First-principles data

According to a dielectric-dependent hybrid+SOC, β-Al0.75In0.25GaO3/β-Al1.5In0.25Ga0.25O3 on β-Ga2O3(−201) (remark: this method failed a lab check: barrier for holes) has a hole barrier from the first layer into the second of 0.238 eV.

According to a dielectric-dependent hybrid+SOC, the interface of β-Al₀.₂₅Ga₁.₇₅O₃ with β-Al₁.₂₅Ga₀.₇₅O₃ on β-Al₁.₂₅Ga₀.₇₅O₃(010) (remark: this method failed a lab check: barrier for holes) has a hole barrier from the first layer into the second of 0.116 eV.